Calculated properties

We ran r²SCAN+rVV10 on F-43m CuBr(100) on F-43m ZnS(100), fit 2 and found that its interface separation work (W_sep) is 1.70 J m⁻², its shortest interfacial contact distance is 2.17 angstrom and its interface dipole is -0.22 eV.
We ran r²SCAN+rVV10 on the InTaO₄(1̄11)–Ni(111) interface (remark: this method failed a lab check: a work of adhesion's change between two substrates) and found that its work of interfacial separation per unit area is 1.60 J m⁻², its work of adhesion Wad (at most 2γ_metal) is 1.60 J m⁻² and its Young–Dupré contact angle is 111 °.
We ran r²SCAN+rVV10 on Ta₂Si(101)/NiFe₂O₄(100) [spinel (110)] (remark: this method failed a lab check: work of separation) and found that its interface separation energy is 3.16 J m⁻².
When the VN(001)–Pt₃Sn(111) interface is calculated with r²SCAN+rVV10, the work of interfacial separation per unit area is 1.83 J m⁻², the work of adhesion Wad (at most 2γ_metal) is 1.83 J m⁻², the Young–Dupré contact angle is 86 ° and the vertical distance across the interface is 2.27 angstrom.
When IrAs₃(110)/SnS(100) is calculated with r²SCAN+rVV10, the interface separation energy is 0.95 J m⁻², the shortest interfacial contact distance is 2.38 angstrom and the interface dipole is 0.47 eV.
We ran r²SCAN+rVV10 on Sb₂Te(0001)/c-BN(110) (remark: this method failed a lab check: work of separation) and found that its interface separation energy is 0.29 J m⁻².
We ran r²SCAN+rVV10 on I4/mcm Ta2B(001) on Fd-3m SrPd2(100) and found that its interface separation energy is 3.36 J m⁻², its shortest interfacial contact distance is 2.58 angstrom and its contact potential difference (CPD) is 1.33 eV.
We ran r²SCAN+rVV10 on Im-3m W(110) on R-3m B13C2(01-12) and found that its interface separation energy is 5.43 J m⁻², its shortest interfacial contact distance is 2.13 angstrom and its contact potential difference (CPD) is -0.42 eV.
When NiSi(011)/DyH₂(111) is calculated with r²SCAN+rVV10, the interface separation energy is 2.29 J m⁻², the shortest interfacial contact distance is 1.78 angstrom and the contact potential difference (CPD) is 1.95 eV.
We ran r²SCAN+rVV10 on the V₂C(111)–In(101) interface and found that its work of interfacial separation per unit area is 2.38 J m⁻², its work of adhesion Wad (at most 2γ_metal) is 1.03 J m⁻², its Young–Dupré contact angle is 0 ° and its vertical distance across the interface is 1.69 angstrom.
When CuAu₃(100)/BaSnO₃(100) is calculated with r²SCAN+rVV10 (remark: this method failed a lab check: work of separation), the interface separation energy is 1.61 J m⁻².
When Cr₂AlC(0001)/ferroelectric orthorhombic HfO₂(210) is calculated with r²SCAN+rVV10 (remark: this method failed a lab check: work of separation), the interface separation energy is 1.82 J m⁻².
We ran r²SCAN+rVV10 on a stack of two AgNH₃Br monolayers and found that its separation work is 0.314 J m⁻², its in-plane interlayer spring constant per unit area (k∥) is 14.9 GPa/nm and its interlayer gap d_gap (nucleus to nucleus) is 0.971 angstrom.
We ran r²SCAN+rVV10 on Pm-3m SrHg(111) on R-3m HgIn(01-12) and found that its interface separation energy is 1.45 J m⁻², its shortest interfacial contact distance is 2.91 angstrom and its contact potential difference (CPD) is -1.54 eV.
We ran r²SCAN+rVV10 on Ti₅Al₂C₃(0001)/SiGe(110) (remark: this method failed a lab check: work of separation) and found that its interface separation energy is 3.87 J m⁻².
When Cu₃TaTe₄(100)/ZnSe(110) is calculated with r²SCAN+rVV10, the interface separation energy is 0.42 J m⁻², the shortest interfacial contact distance is 2.34 angstrom and the interface dipole is 0.36 eV.
When Pt₂B(0001)/LaRh(010) is calculated with r²SCAN+rVV10, the interface separation energy is 3.05 J m⁻², the shortest interfacial contact distance is 2.79 angstrom and the contact potential difference (CPD) is 2.58 eV.
We ran r²SCAN+rVV10 on hexagonal C(0001)/MoC(112̄0) and found that its interface separation energy is 0.65 J m⁻², its shortest interfacial contact distance is 2.62 angstrom and its contact potential difference (CPD) is 0.05 eV.
When AgAuF₄(112)/rhombohedral InSe(0001) is calculated with r²SCAN+rVV10, the interface separation energy is 0.32 J m⁻², the shortest interfacial contact distance is 2.81 angstrom and the interface dipole is 0.70 eV.
We ran r²SCAN+rVV10 on hexagonal CuI(112̄0)/ZnAl₂S₄(100) and found that its interface separation energy is 0.59 J m⁻², its shortest interfacial contact distance is 2.22 angstrom and its interface dipole is -0.21 eV.
We ran r²SCAN+rVV10 on PtGe(001)/Nb₃Sn(100) and found that its interface separation energy is 3.39 J m⁻², its shortest interfacial contact distance is 2.57 angstrom and its contact potential difference (CPD) is 1.11 eV.
We ran r²SCAN+rVV10 on NbB(001)/ZnSnO₃(112̄0) (remark: this method failed a lab check: work of separation) and found that its interface separation energy is 3.02 J m⁻².
We ran r²SCAN+rVV10 on PtSe₂(0001)/Mg₂V₂O₇(001) (remark: this method failed a lab check: work of separation) and found that its interface separation energy is 0.28 J m⁻².
We ran r²SCAN+rVV10 on the Mg-terminated KMgF₃(001)–Al₃Sc(111) interface (remark: this method failed a lab check: a work of adhesion's change between two substrates) and found that its work of interfacial separation per unit area is 0.54 J m⁻², its work of adhesion Wad (at most 2γ_metal) is 0.54 J m⁻² and its Young–Dupré contact angle is 130 °.